{"formula": "half-Heusler TiIrAs", "xc": "RPA@r²SCAN", "E_form [eV atom⁻¹]": -0.8}
{"formula": "MnCo₂Pd", "sg": "#99", "case": "at p = 3 GPa", "xc": "PBEsol+SOC", "net magnetization [μB/atom]": 1.8}